Computed values

v2-sregTM predicts that LaAu2Cd (space group Fm-3m) has an electronic DOS in a window of about ±0.2 eV centered on the Fermi energy of 0.789 states/eV per atom and a Fermi velocity averaged over the Fermi surface of 5.429 10⁵ m/s.
DFT-PBEsol predicts that Rh₂IrSb (space group I4/mmm, tetragonal) has an electronic DOS in a window of about ±0.2 eV centered on the Fermi energy of 1.330 states/eV per atom, a Fermi velocity averaged over the Fermi surface of 2.466 10⁵ m/s, a G_Hill of 59.72 GPa, an E_Hill of 165.9 GPa, a second-order elastic constant C11 of 289.9 GPa and a second-order elastic constant C12 of 253.2 GPa.
HSE12s gives Sc₃SbSe₂ (space group Immm, orthorhombic) (at 0.5 GPa) an electronic DOS in a window of about ±0.2 eV centered on the Fermi energy of 0.425 states/eV per atom.
TPSS gives Ba2TaS2Se2 (space group I4/mmm) an electronic DOS in a window of about ±0.2 eV centered on the Fermi energy of 0.502 states/eV per atom.